Computed values

[DFT (r2SCAN)] MnCoSi2 in P21, (100) surface: r²SCAN ΔE_ads(O) = -0.601 eV
[hybrid DFT (HSE06)] neodymium hafnium oxide pyrochlore: formation enthalpy = -3.6 eV atom⁻¹
[DFT (r2SCAN)] AlU₂ in P6/mmm (remark: the magnetic order is undecided): largest atomic magnetic moment = 0.64 μB, volume magnetization μ_0M = 0.00 T, absolute spin polarisation at the Fermi level = 0.00 %, energy advantage of parallel spin alignment over the best alternative arrangement = -1 meV per magnetic atom
[DFT (r2SCAN)] Sc2AlSi2 in P4/mbm, (110) surface: surface energy per unit area = 1.5 J/m2
[DFT (r2SCAN)] zinc-blende thallium phosphide: formation enthalpy = 0.1 eV atom⁻¹
[r2SCAN+rVV10] (1 0 0) NbMnSe₅ surface in P2₁/m: work function Φ = 4.8 eV
[r2SCAN+rVV10] SnZn₂SiP₄ in I4̄: cell volume per atom = 21 Å3/atom
[DFT (r2SCAN)] rock-salt tantalum(IV) carbide in Fm3̄m, dilute solid solution of arsenic: ΔH_sol(As on C site) = 3.37 eV, heat of solution of arsenic on the carbon sublattice at the solubility limit = 3.67 eV, As_C defect relaxation volume ΔV_rel = 13.3 Å3
[DFT (r2SCAN)] Au₂Sr₃ in R3̄: ρ_calc = 6.56 g/cm3, energy relative to the most stable decomposition products = -6 meV/atom, cohesion energy = 3.14 eV atom⁻¹, density of states at the Fermi energy = 0.54 per eV per atom
[DFT (r2SCAN)] CsV3O8 in P21/m: computed band gap = 2.3 eV
[DFT (r2SCAN)] In₃Nd₅Ca in P6̄2m: ρ_calc = 6.58 g/cm3, energy relative to the most stable decomposition products = -3 meV/atom, density of states at the Fermi energy = 0.40 per eV per atom
[a calculation of effective masses (r2SCAN on HSE06's structure, without spin-orbit coupling)] AlTaO3 in C2/m: energy separation between the highest and second-highest valence bands at the VBM k-point = 1.61 eV
[r2SCAN+rVV10] GeIr2O6 in C2/m: cell volume per atom = 10 Å3/atom
[r2SCAN+U+rVV10] Sr2NiWO6 in I4/m, (101) surface: surface energy per unit area = 1.4 J/m2
[DFT (r2SCAN)] ScLaSi in I4/mmm: formation enthalpy = -0.7 eV atom⁻¹
[r2SCANh] Bi2SiO5 in Cmc21, neutral O vacancy: total magnetic moment change ΔM upon vacancy formation = 0.00 μB
[hybrid DFT (HSE06)] olivine-type Mg₂SiSe₄: computed band gap = 3.1 eV
[hybrid DFT (HSE06)] Mg₃Ca₄Sr₂Ba₃Si₆O₂₄ in P3: computed band gap = 6.8 eV
[DFT (r2SCAN)] Sn₆Co₄Mn in Cm: formation enthalpy = 0.1 eV atom⁻¹
[DFT (PBEsol)] MoLaO₄ in I4₁/a: cell volume per atom = 14 Å3/atom
[DFT (r2SCAN)] (1 1 0) Sc₄YO surface in Cmcm: surface energy per unit area = 1.2 J/m2
[DFT (r2SCAN)] TiHf₂N₃ in I4/mmm, point defect Mgᵢ: interstitial magnesium binding energy = -8.07 eV, insertion voltage V_ins (one Mg atom added) = -4.04 V, effective volume of one added magnesium atom = 16.7 Å3, Mg-induced change in net cell magnetic moment (one atom added) = 0.00 μB
[DD-RSH-CAM with spin-orbit coupling] ZnCdMg₂O₄ in Pmn2₁: computed minimum direct energy gap less the fundamental gap with the dielectric-dependent range-separated hybrid DD-RSH-CAM = 0.00 eV
[DFT (r2SCAN)] HfSr₂S₄ in Pbam: ion-clamped dielectric constant = 5.39, frequency of the lowest-lying optic mode at the zone centre = 20 cm^-1, maximum phonon frequency ω_max at Γ (with NAC) = 340 cm^-1
[HSE06 (on a learned potential's structures, which DFT didn't relax again where its forces were small, with any size correction from that potential's own relaxations, and in HSE06's lattice)] V₂TiO₆ in Cm: lowest barrier to long-range interstitial Cu migration with the HSE06 hybrid functional = 0.421 eV
[HSE06, as a correction to r2SCAN+rVV10] (0 0 1) Zr₃SiO₈ surface in I4̄2m: ionisation energy calculated with HSE06 = 8.69 eV, EA (HSE06, most stable surface) = 3.03 eV
[DFT (r2SCAN)] Pt₄SeS₃ in P4̄m2: ρ_calc = 10.24 g/cm3, energy relative to the most stable decomposition products = 14 meV/atom, cohesion energy = 4.76 eV atom⁻¹
[DFT (r2SCAN)] ZrCuSiAs-type LaZnAsO in P4/nmm: formation enthalpy = -2.1 eV atom⁻¹
[r2SCAN+U] trirutile cobalt(II) tantalate, point defect V_{O}⁰, O-rich: ΔE_f = 6.7 eV
[DFT (r2SCAN)] CuAg₁₈N₆Se₅O₁₈ in P3: computed band gap = 0.1 eV
[r2SCAN+rVV10] Nb₂Se₂S in P2₁/m: cell volume per atom = 19 Å3/atom
[DFT (r2SCAN)] Ca₂O₂F₂ in C2/m: compression modulus = 94 GPa